According to r2SCAN, Nb1 O3 Sr1 (P4/mbm) has a nearest-neighbour bond length d(Nb–O) of 2.02 Å and a nearest-neighbour bond length d(Sr–O) of 2.69 Å.
According to r2SCAN, Co4 Sc5 Sn1 (P4/mmm) has a nearest-neighbour bond length d(Sc–Co) of 2.69 Å and a nearest-neighbour bond length d(Sc–Sn) of 3.09 Å.
At the r2SCAN level, Cu1 Sb1 Te1 (P2<sub>1</sub>3) shows a nearest-neighbour bond length d(Cu–Sb) of 2.70 Å and a nearest-neighbour bond length d(Cu–Te) of 2.73 Å.
At the r2SCAN level, HfCrSi (Pnma) shows a nearest-neighbour bond length d(Cr–Si) of 2.48 Å and a nearest-neighbour bond length d(Hf–Si) of 2.69 Å.
At the r2SCAN level, As1 Ni1 V1 (Pnma) shows a nearest-neighbour bond length d(Ni–As) of 2.32 Å and a nearest-neighbour bond length d(V–As) of 2.54 Å.
According to r2SCAN, Ag3Se2 (Fdd2) has a nearest-neighbour bond length d(Ag–Se) of 2.62 Å.
At the r2SCAN level, Ga4 Ir5 Mg1 (P4/mmm) shows a nearest-neighbour bond length d(Ir–Ga) of 2.55 Å and a nearest-neighbour bond length d(Mg–Ir) of 2.70 Å.
According to r2SCAN, Al4 Ce1 (I4/mmm) has a closest Al–Al contact distance of 2.53 Å and a nearest-neighbour bond length d(Ce–Al) of 3.29 Å.
According to r2SCAN, Hf1 In3 Sc5 (P6<sub>3</sub>/mcm) has a nearest-neighbour bond length d(Sc–In) of 2.89 Å, a closest Hf–Hf contact distance of 3.12 Å and a closest Sc–Sc contact distance of 3.12 Å.
According to r2SCAN, Ag1 C1 Sc2 Y1 (P4/mmm) has a nearest-neighbour bond length d(Sc–C) of 2.24 Å, a nearest-neighbour bond length d(Y–C) of 2.50 Å and a nearest-neighbour bond length d(Y–Ag) of 3.16 Å.
According to r2SCAN, N3 P1 Pu3 (R-3) has a nearest-neighbour bond length d(Pu–N) of 2.25 Å and a nearest-neighbour bond length d(Pu–P) of 2.90 Å.
According to r2SCAN+rVV10, C<sub>3</sub>H<sub>7</sub>NO<sub>4</sub> (Pna2<sub>1</sub>) has a nearest-neighbour bond length d(H–O) of 0.98 Å, a nearest-neighbour bond length d(C–H) of 1.09 Å and a nearest-neighbour bond length d(O–N) of 1.22 Å.
At the r2SCAN level, As1 B2 Hf2 Ru5 (P4/mbm) shows a nearest-neighbour bond length d(Ru–B) of 2.21 Å, a nearest-neighbour bond length d(Ru–As) of 2.58 Å and a nearest-neighbour bond length d(Hf–B) of 2.65 Å.
At the r2SCAN+U+rVV10 level, SrMnSn2Br8 (P2/m) shows a nearest-neighbour bond length d(Mn–Br) of 2.69 Å, a nearest-neighbour bond length d(Sn–Br) of 2.96 Å and a nearest-neighbour bond length d(Sr–Br) of 3.01 Å.
At the r2SCAN level, Pt2 Rh1 Sn1 (P4/mmm) shows a closest Pt–Pt contact distance of 2.79 Å and a nearest-neighbour bond length d(Rh–Sn) of 2.79 Å.
According to r2SCAN, Cs2PrNpO6 (Fm-3m) has a nearest-neighbour bond length d(Np–O) of 2.03 Å, a nearest-neighbour bond length d(Pr–O) of 2.44 Å and a nearest-neighbour bond length d(Cs–O) of 3.17 Å.